Mg substituting for Al at the Σ3 (111)[1-10] symmetric tilt grain boundary in CsCl-type RuAl, substituting on the most compressed Al site, one solute atom per 0.62 nm²
functional: DFT-r2SCAN
remark: not checked against measurements
segregation energy from a substitutional site in bulk RuAl (negative if bound): -0.42 eV